Crystal & Symmetry & System & Method & Result \\
\hline
tetragonal Ti4Mo & I4/m, no. 87 & - & r2SCAN & density 5.66 g/cm³; energy above competing phases 28 meV/atom; cohesive energy 4.90 eV/atom; states at Fermi level 1.37 per eV per atom \\
monoclinic FeSc2Te4 & Pm, no. 6 & - & r2SCAN+rVV10 & density 5.38 g/cm³; cohesive energy 4.30 eV/atom \\
orthorhombic FeGeTe3 & Cmc21, no. 36 & no spin & r2SCAN+rVV10 & density 6.80 g/cm³; cohesive energy 3.22 eV/atom; states at Fermi level 1.129 per eV per atom \\
monoclinic SrAg2SnO4 & P2/c, no. 13 & - & r2SCAN & density 6.14 g/cm³; energy above competing phases 48 meV/atom; cohesive energy 4.33 eV/atom \\